First-principles data

According to HISS, the B(Si) defect in sinoite (disilicon dinitride oxide) (total magnetization (μB): 2 for q = +1, 1 for q = 0) (remark: such values missed their lab check) has a reorganization energy in charge state +1, from the optimized geometry of charge state 0 of 1.10 eV, a HR factor, q = +1, starting at the q = 0 geometry of 14, an effective harmonic phonon energy of the q = +1 potential energy curve in the +1/0 configuration coordinate diagram of 72 meV, a reorganization energy in charge state 0, from the optimized geometry of charge state +1 of 1.21 eV, a HR factor, q = 0, starting at the q = +1 geometry of 14 and an effective harmonic phonon energy of the q = 0 potential energy curve in the +1/0 configuration coordinate diagram of 81 meV.